DFT results

compound; space group; case; theory; remark; result
perovskite-phase SrHfO₃ with Ga occupying 1 of the Hf sites and F occupying 1 of the O sites in 8 formula units; -; 0 K clamped monodomain response, lowest-energy atomic arrangement found, zero-stress geometry in P1, axes apc ≤ bpc ≤ cpc; LDA; the same calculation in r2SCAN+rVV10 missed its lab check; "minimum principal static relative permittivity 22.6; median eigenvalue of the static permittivity tensor εs 24.6; largest principal component of the total (electronic + ionic) static dielectric tensor 30.8"
AlN:Lu (16.7 cat%), layered hexagonal structure with the layers fixed flat; -; epitaxially strained to the (0001) plane of the wurtzite phase at -3% biaxial strain, single Al₄₀Lu₈N₄₈ SQS; LDA; not checked against measurements; total energy difference with respect to the wurtzite-phase film 596.0 meV per formula unit
PtF2 adsorbed on Si-terminated PtSi(011) (axes b < a < c); -; -; detailed balance with unit sticking on r2SCAN+rVV10//rev-vdW-DF2; "the same calculation in rev-vdW-DF2 missed its lab check on binding energies; some starts fell apart, so it may be short-lived"; "desorption rate constant at 200 °C, log10(k/s⁻¹) -22.2; desorption rate constant at 300 °C, log10(k/s⁻¹) -15.6; desorption rate constant at 400 °C, log10(k/s⁻¹) -11.0"
amorphous MoO₃ with 4.1 OH/nm² (model of the native oxide on Mo); -; "reaction O-H* + MoCl5 → O-MoCl4* + HCl at a full inhibitor layer of butanethiol (bound by BuSH + OH* → C4H9S* + H2O; 4.1 per nm²), less one molecule per cell,, 10 Pa gas pressure, 1.46 nm² cell"; transition-state theory on r2SCAN+rVV10; "not checked against measurements; from a constrained structure, not a true saddle; one patch of a glass that a learned potential made; the products lie above the transition state; with estimated vibrations"; "Arrhenius activation energy of the surface reaction starting from the adsorbed state at 400 °C 0.46 eV; log10 of the first-order pre-exponential factor for reaction of the adsorbed species in s⁻¹ at 400 °C 13.6; log10(k/s⁻¹) from the adsorbed state at 400 °C 10.2; decadic logarithm of the reaction probability per incident molecule at 400 °C -1.7"
product complex of the gas-phase reaction Hf(CH3)2Cp2 + SiH(OSiH3)3 → HfH(CH3)Cp2 + Si(CH3)(OSiH3)3; -; "singlet; second reactant: a molecular model of a hydride; surface modeled: silica"; ωB97M-V//ωB97X-D3(BJ); not checked against measurements; 298 K enthalpy referenced to the isolated reactants -66.2 kJ/mol
NiAl bicrystal (CsCl structure type) with Al atoms replaced by P at its Σ9 (221)[1-10] symmetric tilt boundary; -; GB solute coverage = 4.06 atoms nm⁻²; PBEsol + Landauer transport; "the same calculation in r2SCAN missed its lab check on pure metals' clean boundaries; a lower structure may exist; the solute changed the boundary's structure; may not be converged"; "solute-induced increase in specific grain boundary resistance 0.060 fΩ m²; RA product 1.12 fΩ m²; mean reflection coefficient for electrons 54.4 %; specific Landauer conductance (per unit area) 0.4849 ×10¹⁵ S/m²"
amorphous In-Ga-Zn oxide (In:Ga:Zn = 1:3:6); -; "O atom (neighbours Zn at 1.88 Å (which has 3 O), Ga at 1.97 Å (4 O), Zn at 2.04 Å (4 O), Zn at 2.07 Å (4 O); 2.38 Å from the defect) at an O vacancy (charge +2; the missing O was bonded to 1 Ga and 3 Zn; nearest metals Ga at 2.1 Å, Zn at 2.4 Å, Zn at 2.4 Å, Zn at 2.6 Å and Zn at 2.9 Å)"; r²SCAN; "not checked against measurements; a learned potential made the glass; includes a lasting rearrangement of the glass; without the cell's charged background, about 0.2 eV higher per unit of positive charge; with the core hole its sign may differ"; "O 1s binding energy shift in the initial-state approximation, relative to the O mean in the pristine film 0.81 eV; change in the atom's initial-state O 1s binding energy on introducing the defect 1.07 eV"
Rh; Fm-3m, #225; Cr solute substituting for Rh at the 60° dislocation with Burgers vector 1/2⟨110⟩, b = 1/2⟨110⟩, ξ ∥ ⟨110⟩, (111) glide plane, defect repeated periodically every 8.0 Å along the line; PBEsol; the same calculation in r2SCAN missed its lab check in other metals; binding energy to the dislocation (positive = attractive) 0.20 eV
rutile TiO₂ supercell (16 formula units) containing 1 oxygen vacancy and 2 Al substituting for Ti; -; lowest-energy configuration found, (110) film coherently strained to MoO₂, space group C2; HSE06 on r2SCAN+rVV10 geometries; "not checked against measurements; the rutile cell can't hold a distortion that may lower it; for one orientation of the dopants"; calculated band gap 3.62 eV
Ge(100)-(2×1) surface with every surface dimer terminated by one Cl per atom; -; "etch step (*Ge)GeCl3 + *Ge-Cl → *Ge-*Ge + GeCl4(g), where the two that stay were already bonded before the step (GeCl4 leaving, with a neighbour's Cl; once the site has reacted with 2 HCl), 1.28 nm² surface cell"; r2SCAN+rVV10; "not checked against measurements; includes the strain of a crowded layer"; reaction energy with the adsorbed products as the final state 0.84 eV
amorphous-phase InGaZnO₄; -; "O atom (neighbours Ga at 1.83 Å (which has 4 O), Zn at 1.93 Å (3 O), Zn at 2.01 Å (4 O); 3.04 Å from the defect) at interstitial H (charge -1; as H on metal; nearest metals Zn at 1.7 Å, Zn at 1.7 Å, Ga at 2.8 Å, Zn at 3.4 Å and Ga at 3.5 Å)"; HSE06 on r2SCAN geometries; "such values missed their lab check; a learned potential made the glass; usually not the lowest form at this charge; includes a lasting rearrangement of the glass"; "nuclear quadrupole coupling constant C_Q of ¹⁷O 4.99 MHz; electric-field-gradient (EFG) asymmetry η 0.64"
ion-pair production in the gas phase (e + CBr₂I₂ → CBr₂I⁺ + I⁻ + e); -; -; CCSD(T)//ωB97X-D3(BJ); not checked against measurements; thermodynamic threshold (T = 0 K) 6.37 eV
bixbyite In₂O₃; -; iron interstitial, defect charge +2, spin moment 4 μB, concentration 1·10²⁰ cm⁻³, neglecting scattering by free electrons and holes; HSE06 (partly with r2SCAN force constants) + T-matrix and Boltzmann transport; "the same calculation in r2SCAN missed its lab check on dopants that give free carriers; the defect's scattering is probably a little low; leaves out scattering by the defect's spin or reorientation; may not be converged in the phonon mesh; rough, as an atom is too loosely held to be harmonic; rough, as it relaxed to another structure than r2SCAN's; that move may be an artifact of one k-point"; "kL (T = 200 K) 9.48 W/m-K; kL (T = 400 K) 5.78 W/m-K; kL (T = 600 K) 4.42 W/m-K"
a free-standing (100) film of 6 cation layers cut from cubic (fluorite, Fm-3m) CeO2; -; with 2 H2O taken up on each face per 29 Å² cell; r2SCAN on r2SCAN+rVV10 geometries; "not checked against measurements; sensitive to the arrangement of H"; absolute vacuum-level difference between the two surfaces 0.00 eV
ReAl₆; Cmcm, #63; disorder due to antisite defects, chemical long-range order 0.75 on a scale from 0 for random to 1 for ordered; PBEsol; the perfect host distorts too; "shortest Re–Re distance 2.49 Å; smallest separation between any rhenium atom and its nearest aluminum neighbour 2.47 Å; shortest Al–Al distance 2.48 Å"
sapphire (Al₂O₃); -; sodium interstitial, +1 charge state, 1 × 10²⁰ defects per cm³, excluding phonon scattering by free carriers; HSE06 (partly with r2SCAN force constants) + T-matrix and Boltzmann transport; "the same calculation in r2SCAN missed its lab check on dopants that give free carriers; the defect's scattering is probably a little low"; "mean phonon relaxation rate due to defect scattering at 2 THz 0.32 ns⁻¹; mean phonon relaxation rate due to defect scattering at 3 THz 1.6 ns⁻¹; mean phonon relaxation rate due to defect scattering at 4 THz 5.6 ns⁻¹; mean phonon relaxation rate due to defect scattering at 6 THz 58 ns⁻¹; mean phonon relaxation rate due to defect scattering at 8 THz 140 ns⁻¹; mean phonon relaxation rate due to defect scattering at 12 THz 160 ns⁻¹"
an O vacancy holding two H in amorphous In-Zn oxide (In:Zn = 1:3); -; mean over sites; HSE06; "a learned potential made the glass; not checked against measurements; in r2SCAN it would probably ionise first at some sites; a larger cell would probably lower r2SCAN's barrier at most sites"; H₂ formation barrier from two metal-bound H (lowest single hop, charge state 0) 1.29 eV
W_4 on bare Si(100)-p(2×2) with tilted (buckled) dimers; -; no chemical reaction with the support; PBEsol; "the same calculation in r2SCAN+rVV10 missed its lab check; an atom lies within the surface; a much lower form may have been missed; rests on an intact structure that is metastable against reacting with the surface; the flat form isn't level"; energy of the heaped or upright form less the flat-lying form 1.17 eV
BuNH2 adsorbed on TiN(111), with a full layer of O in the places of the next N, and H on one O in three; -; non-dissociative adsorption, θ = 1.08 nm⁻²; r2SCAN+rVV10; "an idealized termination; at best metastable, as a reacted form is lower in r2SCAN+rVV10"; "surface deformation energy 0.43 eV; deformation energy of the adsorbate 0.04 eV; adsorbate-slab interaction energy, excluding deformation energies -1.61 eV; nonlocal vdW term of the adsorption energy -0.41 eV"
reaction [GaF(H₂O)₅]²⁺(aq) + F⁻(aq) ⇌ [GaF₂(H₂O)₄]⁺(aq) + H₂O; -; -; PBE0-D3(BJ)/SMD//B3LYP-D4 with 12 explicit outer waters; "the same calculation in ωB97M-V/SMD missed its lab check; the method's mean absolute error on like measurements is 2.2 log units"; log10 of the stability constant at 25 °C 1.8
InF₂ + SiH₃F abstraction channel of the gas-phase InF₃ + SiH₃ reaction; -; -; PW6B95-D3(BJ)//ωB97X-D3(BJ); -; ΔH_rxn at 298 K -208.4 kJ/mol
TaNCl2 adsorbed on N-terminated ε-TaN(10-11); -; -; rev-vdW-DF2; some starts fell apart, so it may be short-lived; "net charge of the adsorbed species by Bader analysis -0.98 e; adsorbate-induced work function change, one adsorbate per 1.12 nm² 0.34 eV; wavenumber of the stiffest harmonic adsorbate mode 723 cm-1"
thermal ALD of MoSi2 on Si-terminated tetragonal MoSi2(112) from MoCl5, then SiH3N(CH3)2; -; doses: 10 Pa for 2 s then 100 Pa for 10 s, with 5 s purges; a mean-field microkinetic model on r2SCAN+rVV10//rev-vdW-DF2 (worse than guessing on published processes); "this model missed its lab check; some by-products' volatility is assumed; saturation is unsure, as dense layers rebuild the surface; no growth of MoSi2, with solid MoCl3 favoured; that may be false, as this functional puts deposition too far uphill; not yet steady"; "net number of Mo atoms deposited per unit area per cycle at 100 °C 0.00 atoms/nm²; net number of Si atoms deposited per unit area per cycle at 100 °C -0.0065 atoms/nm²"
Cl segregated at the Σ3 (111)[1-10] symmetric tilt grain boundary in fcc Ir; -; one segregated atom for every 0.77 nm² of boundary; PBEsol; only its sign in r2SCAN was checked against measurements; Rice-Wang change in work of separation per solute atom, solute left in its as-cleaved position (negative if embrittling) -4.28 eV